DFT results

Formula, Space group, Case, Method, Result
Sc3InN4, Pm-3m, -2% uniaxial strain along [111], PBEsol on HSE06 bands with spin–orbit coupling, "direction-averaged μ_e at 300 K 352.0 cm2/V·s; electron mobility parallel to the applied stress at 300 K 357.4 cm2/V·s; mean transverse electron mobility (⊥ to the loading axis, 300 K) 349.2 cm2/V·s; hole mobility μ_h at 300 K (averaged over directions) 228.4 cm2/V·s; longitudinal hole mobility μ_h (along the stress, T = 300 K) 221.3 cm2/V·s; μ_p (⊥ stress, avg., 300 K) 232.0 cm2/V·s"
K2PdS2, Immm, -, PBEsol on HSE06 bands with spin–orbit coupling, direction-averaged μ_e at 300 K 13.23 cm2/V·s